DFT (r2SCAN) predicts that Ga₂Mg₄N [No. 141] has a lattice constant a of 4.226 Å, a lattice constant c of 25.27 Å, a density of 3.689 g/cm³, a mean distance to the nearest neighbour of 2.285 Å and a shortest distance between two atoms of 2.105 Å.

hybrid DFT (HSE06) gives Sn₂ZnMg₃O₈ [No. 44] a lattice constant a of 6.030 Å, a lattice constant b of 6.210 Å and a lattice constant c of 8.595 Å.